Simulation summary

Sc4MgAgAl2 intermetallic in R-3m; DFT-r2SCAN; Im ε_inter at ħω = 0.5 eV 54; Im ε_inter at ħω = 0.75 eV 29; Im ε_inter at ħω = 1 eV 19; Im ε_inter at ħω = 1.25 eV 29; Im ε_inter at ħω = 1.5 eV 29; Im ε_inter at ħω = 2 eV 19
CsBaCuF6 in C2/m; DFT-r2SCAN; avg. Bader vol. (Cs) 36.4 Å^3; avg. Bader vol. (Ba) 24.9 Å^3; avg. Bader vol. (Cu) 7.6 Å^3; avg. Bader vol. (F) 16.0 Å^3
diruthenium phosphide in Pnma; DFT-r2SCAN; reflectance at a wavelength of 450 nm 55 %; reflectance at a wavelength of 550 nm 58 %; reflectance at a wavelength of 633 nm 60 %; reflectance at a wavelength of 650 nm 60 %
NbPd2Au2 intermetallic in C2/m; DFT-r2SCAN; Im ε_inter at ħω = 0.5 eV 18; Im ε_inter at ħω = 0.75 eV 23; Im ε_inter at ħω = 1 eV 39; Im ε_inter at ħω = 1.25 eV 39; Im ε_inter at ħω = 1.5 eV 31; Im ε_inter at ħω = 2 eV 29
Al3Ge in Pm-3m; DFT-r2SCAN; EFG tensor eigenvalue Vzz for Al -0.95 ×10²¹ V/m²; aluminum electric field gradient (EFG) asymmetry parameter 0.00; unsigned quadrupole coupling constant (QCC) of Al 3.37 MHz; max. NQR freq. (Al) 1.01 MHz; EFG tensor eigenvalue Vzz for Ge 0.00 ×10²¹ V/m²
rubidium potassium copper fluoride Rb2KCuF6 in I4/m; DFT-r2SCAN; mean Bader charge on rubidium atoms 0.91 e; mean Bader charge on potassium atoms 0.89 e; mean Bader charge on copper atoms 1.75 e; mean Bader charge on fluorine atoms -0.74 e
lead copper manganese chloride PbCuMn2Cl8 in Cmmm; r²SCAN+U+rVV10 shifted to the HSE06 gap; computed absorption threshold measured from the band-gap energy 0.04 eV; threshold energy for direct absorption of 10 per micrometer 2.13 eV; absorption coefficient at 589 nm from direct transitions 8.4 per μm; ideal solar cell efficiency for a 0.5 μm thick absorber with direct absorption only 27.3 %
CoC2O4·4H2O in P-1; r²SCAN+U+rVV10; m*_DOS (electrons) 5.6 m0; effective DOS Nc (T = 300 K) 3.3e+20 cm^-3; separation between the lowest conduction band and the next one of the same spin 0.00 eV; mh* (DOS) 23 m0; 300 K effective density of valence-band states NV 2.8e+21 cm^-3; E(VB) − E(VB−1) in the spin channel of the valence-band maximum 0.00 eV
Rh3PdGa2 intermetallic in Pmc21; DFT-r2SCAN; Im ε_inter at ħω = 0.5 eV 90; Im ε_inter at ħω = 0.75 eV 72; Im ε_inter at ħω = 1 eV 56; Im ε_inter at ħω = 1.25 eV 46; Im ε_inter at ħω = 1.5 eV 39; Im ε_inter at ħω = 2 eV 26
CaPt3O6 in Cmmm; DFT-r2SCAN; effective hole mass along the crystallographic c axis 0.30 m0; mh* along b 20 m0; effective hole mass parallel to a 32 m0
ScPtGa in Pnma; DFT-r2SCAN; volume 17.3 Å3/atom
strontium bismuth nitride Sr4Bi2N in I4/mmm; r²SCAN+rVV10; Sr 4d PDOS at EF (states/eV/Sr atom) 0.17; Bi 6s PDOS at EF (states/eV/Bi atom) 0.004; Bi 6p PDOS at EF (states/eV/Bi atom) 0.82; N 2p PDOS at EF (states/eV/N atom) 0.94
barium indium germanide BaIn2Ge2 in I4/mmm; DFT-r2SCAN; Im ε_inter at ħω = 3 eV 18; Im ε_inter at ħω = 5 eV 5.1
C19H13BrO2 in P21; r²SCAN+rVV10 shifted to the HSE06 gap; refractive index at 589 nm for light polarized at 37° to a 1.84; index of refraction for b-polarized light (589 nm) 1.88; principal index of refraction at λ = 589 nm with vibration direction 27° from c 2.06
TlEuPS4 in Pnma; DFT-HSE06; computed direct band gap 1.61 eV
TiNbMnFe intermetallic in F-43m; DFT-r2SCAN; avg. Bader vol. (Ti) 9.5 Å^3; avg. Bader vol. (Nb) 14.2 Å^3; avg. Bader vol. (Mn) 14.7 Å^3; avg. Bader vol. (Fe) 15.5 Å^3
sodium lithium vanadium bromide Na2LiVBr6 in R3; r²SCAN+U+rVV10; effective mass of electrons 5.40 m0
V6CoSn intermetallic in Pm-3; DFT-r2SCAN; DOS at EF 1.10 per eV per atom
silver manganese vanadium oxide AgMnVO4 in Pnma; r²SCAN+U; electron occupation of the 2p subshell per oxygen atom 4.9; occupied O 2p band centre relative to the VBM -3.75 eV
HfZr2Pd intermetallic in P4/mmm; DFT-r2SCAN; Drude plasma energy ħΩ_p 3.89 eV; √⟨v_F²⟩ 3.78 ×10⁵ m/s; ρ·λ 13.0 ×10⁻¹⁶ Ω m²; minimum plasma frequency 3.66 eV; maximum plasma frequency 4.00 eV; best-axis ρλ 12.6 ×10⁻¹⁶ Ω m²
cobalt monosilicide in P21/c; DFT-r2SCAN; EFG tensor eigenvalue Vzz for Co -1.78 ×10²¹ V/m²; cobalt electric field gradient (EFG) asymmetry parameter 0.10; unsigned quadrupole coupling constant (QCC) of Co 18.1 MHz; max. NQR freq. (Co) 3.87 MHz; EFG tensor eigenvalue Vzz for Si 2.39 ×10²¹ V/m²; silicon electric field gradient (EFG) asymmetry parameter 0.62
C10H16Cl2N4O8 in P-1; r²SCAN+rVV10 shifted to the HSE06 gap; refractive index at 589 nm in a direction 45° from the b axis 1.56; principal index of refraction at λ = 589 nm with vibration direction 43° from c 1.72; refractive index at 589 nm for light polarized at 45° to a 1.73
MgZr2Ta intermetallic in Pmmm; DFT-r2SCAN; (ρλ)_max (worst transport axis) 18.8 ×10⁻¹⁶ Ω m²
rubidium cadmium iron bromide RbCdFeBr5 in C2/c; r²SCAN+U+rVV10; shortest Fe–Br distance 2.46 Å; shortest Cd–Br distance 2.64 Å; shortest Rb–Br distance 3.34 Å